1. free-standing (011) slab of polar orthorhombic (Pca21) Hf0.5Zr0.5O2 with 8 cation layers, Ps along c, interleaved Hf and Zr atomic layers, nothing adsorbed: r2SCAN+rVV10 (remark: not checked against measurements; it may have no barrier to the lower form; only metastable) average bond length d_avg of O coordinated to 2 metal atoms at the surface with negative polarization charge 2.01 angstrom, avg. O Bader charge (bound to 2 cations, negative polar face) -1.24 e, average bond length d_avg of O coordinated to 3 metal atoms at the surface with negative polarization charge 2.11 angstrom, avg. O Bader charge (bound to 3 cations, negative polar face) -1.31 e